We ran GGA-PBEsol on BSi2P (I-42d) (at 2 GPa) and found that its lowest optical phonon frequency at Γ (imaginary shown as negative) is 192.5 1/cm.
When Hg2Mn3S2Te3 (R3m) is calculated with DFT-LDA (remark: not the ground state), the density of electronic states g(E) within roughly 0.2 eV on either side of the Fermi level is 0.111 states/eV per atom, the near-E_F spin polarization is 2.92 % and the max. atomic spin moment m_s is 4.837 μB.
When LiTaOsSi (F-43m) is calculated with WC, the bulk modulus B is 211 GPa.
We ran r²SCAN on Mg3Zn4O7 (R3m) (+1% biaxial strain in the (0001) plane) and found that its total (electronic + ionic) dielectric constant is 7.6.
We ran r²SCAN+SOC on NiAl (P6/mmm) and found that its density of electronic states g(E) within roughly 0.2 eV on either side of the Fermi level is 0.357 states/eV per atom.
We ran r²SCAN+D4 on Ba6Te2S3Se (C2) and found that its mean electronic dielectric constant ε_∞ is 4.814 and its long-wavelength index of refraction (isotropic average) is 2.194.
When InGa5AlP7 (R3m) (lattice fixed to that of InGa5AlAs7) is calculated with GGA-PBEsol, the calculated smallest direct gap is 0.604 eV.
We ran r²SCAN+D3(BJ) on Sb3AsS2Se4 (Cm) (remark: doubtful) and found that its harmonic mean of the directional hole effective masses is 0.399 m0.
We ran PET-OMAD-S (machine-learned potential) on Ga4Al2BP7 (R3m) and found that its bulk modulus B is 86 GPa.
When TaRhCo (P63/mmc) ((0001) in-plane biaxial strain of +3%) is calculated with r²SCAN, the lowest optical phonon frequency at Γ (imaginary shown as negative) is 72.49 1/cm.
When YLuZr (P3m1) is calculated with HSE, the calculated energy gap is 0.00 eV.
When AgBi3S6 (P-1) (+0.8% [010] uniaxial strain) is calculated with r²SCAN, the longest S bond length in the first coordination shell is 3.055 Å and the average transverse strain is -0.374 %.
We ran WC on CaAuRuSi2 (I-4m2) (remark: doubtful: it includes the strain energy of another functional's geometry) and found that its enthalpy of formation is -0.57 eV/atom.
When Hf4AsSnN2 (P-6m2) is calculated with r²SCAN, the ρ(300 K) is 21.8 μΩ cm.
We ran r²SCAN+D4 on ZnCd5S4Se2 (Cm) and found that its harmonic mean of the directional hole effective masses is 0.386 m0.
When Pt2NiCuAl2 (R3m) (+2.25% shear strain between [1-100] and [11-20]) is calculated with r²SCAN+rVV10, the density of electronic states g(E) within roughly 0.2 eV on either side of the Fermi level is 0.466 states/eV per atom, the strain energy E_s is 0.126 meV atom⁻¹ and the shear stress τ is 0.093 GPa.